When In₅P₂Bi₂Sb in C2, no. 5 (under biaxial strain of +0.75% in the (001) plane) is calculated with PBEsol, the energy relative to the unstrained cell is 0.578 meV/atom and the mean in-plane stress, positive in tension is 0.500 GPa.